{"compound": "amorphous SiO2 surface bearing 4.1 OH groups per nm²", "system": "reaction O-H* + MoO2Cl2 → O-MoO2Cl* + HCl at a full inhibitor layer of CF3COOH (bound by CF3COOH + OH* → C2O2F3* + H2O; 3.4 per nm²), surface cell area 1.45 nm², p = 10 Pa", "method": "transition-state theory on rev-vdW-DF2//r2SCAN+rVV10", "remark": "not checked against measurements; one patch of a glass that a learned potential made; the slab has a lower form; with estimated vibrations", "log10 of the net rate per site in s⁻¹, ignoring competing reactions (250 °C)": -11.9, "log10 of the net rate per site in s⁻¹, ignoring competing reactions (400 °C)": -9.4, "log10 of the net rate per site in s⁻¹, ignoring competing reactions (550 °C)": -7.9}